Simulation summary

We ran RPA@r2SCAN on AuGaSe2 (P-4m2) and found that its formation energy per atom is -0.3 eV atom⁻¹.
We ran r²SCAN on cesium lead bromide (CsPbBr3) (Cmcm, orthorhombic) and found that its formation energy per atom is -1.6 eV atom⁻¹.
We ran r2SCAN+D3(BJ)-ATM on scandium sodium tin sulfide (ScNaSnS4) (Imma, orthorhombic) and found that its formation energy per atom is -1.4 eV atom⁻¹.
We ran GGA-PBEsol on chromium silver sulfide (CrAg3S4) (P-43m, cubic) and found that its formation energy per atom is -0.2 eV atom⁻¹.
When calcium copper mercury phosphide (Ca3Cu2Hg2P4) (P-3m1, trigonal) is calculated with BEEF-vdW, the formation energy per atom is -0.6 eV atom⁻¹.
When Sr2Ni3 (P-3m1) is calculated with r²SCAN, the formation energy per atom is -0.1 eV atom⁻¹.
We ran LDA on hafnium sulfide (HfS2) (R-3m, rhombohedral) (remark: doubtful: it includes the strain energy of another functional's geometry) and found that its formation energy per atom is -1.9 eV atom⁻¹.
When iron nickel zinc phosphide (Fe2NiZnP) (P4/mmm, tetragonal) is calculated with SOGGA (remark: not the ground state), the formation energy per atom is 0.2 eV atom⁻¹.
We ran mBEEF on calcium iron tantalum oxide (Ca2FeTaO6) (P4/mmm, tetragonal) and found that its formation energy per atom is -2.8 eV atom⁻¹.
When MoSTe (P63mc) is calculated with LDA, the formation energy per atom is -0.6 eV atom⁻¹.
When Ti8AsP3Sb4 (I4/mmm, tetragonal) is calculated with r²SCAN, the formation energy per atom is -0.6 eV atom⁻¹.
When sodium scandium telluride (NaScTe2) (P63/mmc, hexagonal) is calculated with LDA, the formation energy per atom is -1.2 eV atom⁻¹.
We ran BEEF-vdW on CaPb2Hf3O9 (Cmmm) and found that its formation energy per atom is -2.9 eV atom⁻¹.
When Hf3MnCo2 (P-3m1) is calculated with GGA-PBEsol, the formation energy per atom is -0.3 eV atom⁻¹.
When ordered Mg0.4Zn0.6S (I-4m2, tetragonal) is calculated with GGA-PBEsol, the formation energy per atom is -1.0 eV atom⁻¹.
When Pt4In3Tl intermetallic (Fmmm, orthorhombic) is calculated with r²SCAN, the formation energy per atom is -0.3 eV atom⁻¹.
We ran GGA-PBEsol on Ga3BN2P2 (Pm, monoclinic) and found that its formation energy per atom is -0.3 eV atom⁻¹.
We ran GGA-PBEsol on lead cadmium sulfide (Pb3CdS4) (I4/mmm, tetragonal) and found that its formation energy per atom is -0.5 eV atom⁻¹.
We ran PET-MAD-S 1.6 (machine-learned potential) on a 2D form of cadmium fluoride (CdF2) and found that its formation energy per atom is -2.4 eV atom⁻¹.
When W2SnTe4Se2 (P3m1) is calculated with MS-PBEl (remark: doubtful: it includes the strain energy of another functional's geometry), the formation energy per atom is 0.0 eV atom⁻¹.
We ran rVV10 on C6H12N2O4 (P-1) and found that its formation energy per atom is -0.5 eV atom⁻¹.
When Cd2SnS2Te (P-3m1, trigonal) is calculated with HSE (remark: doubtful: it includes the strain energy of another functional's geometry), the formation energy per atom is -0.4 eV atom⁻¹.
We ran PET-MAD-S 1.6 (machine-learned potential) on BaAg2ZnSn (Imm2) and found that its formation energy per atom is -0.3 eV atom⁻¹.
When SrSn5Te6 (C2/m) is calculated with LAK (remark: doubtful: it includes the strain energy of another functional's geometry), the formation energy per atom is -0.4 eV atom⁻¹.
When ordered Sr0.5Ca0.5P2 (C2, monoclinic) is calculated with HSE, the formation energy per atom is -0.6 eV atom⁻¹.
When Cu4Si2TeSe5 (Cm, monoclinic) is calculated with PET-MAD-S 1.6 (machine-learned potential), the formation energy per atom is -0.3 eV atom⁻¹.
We ran r²SCAN on Na4Y2ScInSe8 (C2/m, monoclinic) and found that its formation energy per atom is -1.7 eV atom⁻¹.
We ran RPA@r2SCAN on LiHfPd2 (Fm-3m) and found that its formation energy per atom is -0.6 eV atom⁻¹.
We ran rev-vdW-DF2 on Pb3Cl2Br4 (P-3m1) (remark: doubtful: it relaxed to a cell whose proportions differ from the given one's by over 8%) and found that its formation energy per atom is -1.2 eV atom⁻¹.
We ran rev-vdW-DF2 on WMoTe4 (Amm2) and found that its formation energy per atom is -0.1 eV atom⁻¹.
When rhenium germanide (Re8Ge) (I4/mmm, tetragonal) is calculated with r²SCAN, the formation energy per atom is 0.1 eV atom⁻¹.
When Sr4CuAuBi2 (P4/mmm) is calculated with MACE-MPA-0 (machine-learned potential), the formation energy per atom is -0.7 eV atom⁻¹.